| crystal | symmetry | case | functional | remark | surface energy per unit area [J m⁻²] |
|---|---|---|---|---|---|
| Pd2GaGe | P21/m | (011) surface | r²SCAN | - | 1.1 |
| Pb2MgTeO6 | R-3 | (10-11) surface | r2SCAN+rVV10 | - | 1.1 |
| Ga3Ge5Hf6Si2Te2 | I-4m2 | (001)-oriented surface | r2SCAN+rVV10 | - | 0.3 |
| HgIr5Pb2Sn4 | P-3m1 | (0001)-oriented surface, alternative slab cut | r²SCAN | - | 0.3 |
| Al3Pt2 | P-3m1 | (0001)-oriented surface | r²SCAN | - | 1.6 |
| BeF4Sr | I4_1/amd | (310)-oriented surface | r²SCAN | - | 0.5 |
| Ca10O25V6 | P-6 | (0001)-oriented surface | r²SCAN | - | 0.8 |
| B2O4Pb | Pccn | (100)-oriented surface | r²SCAN | - | 0.2 |
| Ni10V3Zn | C2/m | (11-2)-oriented surface, treated as non-magnetic | r²SCAN | - | 2.3 |
| BaMo6O12 | R-3 | (12-32)-oriented surface | r²SCAN | may be polar | 1.2 |
| Br24Li6Sn8Tl | C2 | (20-1)-oriented surface | r²SCAN | perhaps lowered by a distortion | 0.1 |
| GeLa4N2 | Cmcm | (021)-oriented surface | r²SCAN | - | 0.8 |
| In4Nb7Mo5O24 | Amm2 | (100) surface | r²SCAN | - | 0.1 |
| CuAl2O4 | P4122 | (001) surface | r2SCAN+U | may be polar | 1.9 |
| Cd2Zn | P-3m1 | (11-20)-oriented surface | r2SCAN+rVV10 | - | 0.7 |
| CrO25Si11 | P1 | (1-10)-oriented surface, treated as non-magnetic | r²SCAN | may be polar | 0.9 |
| Cd2Cl6CsRb | Pmn2_1 | (100)-oriented surface | r2SCAN+rVV10 | - | 0.3 |
| Y5TaWO12 | P-1 | (02-1) surface | r²SCAN | - | 1.1 |
| HfIn | Cmcm | (010)-oriented surface | PBEsol | - | 1.2 |
| Fe2Ga | P4/mmm | (201) surface | r²SCAN | - | 2.0 |
| ZnIn2As2Te | P3m1 | (01-14) surface | r2SCAN+rVV10 | - | 0.6 |
| BeZnGa2As2Te2 | P2 | (120) surface | r²SCAN | - | 0.5 |
| ThPt3 | Pm-3m | (110) surface | r²SCAN | - | 1.6 |
| Sr3Ca9N8 | R-3 | (40-41) surface | r2SCAN+U | - | 0.7 |